| Crystal | Space group | Case | Functional | Result |
|---|---|---|---|---|
| HfNbGe | Pnma | (102) surface | DFT (r2SCAN) | surface energy per unit area 2.34 J m⁻² |
| YGa2 | P6/mmm | - | RPA on RPBE's orbitals, for r2SCAN's lowest face | RPA surface energy 1.31 J m⁻² |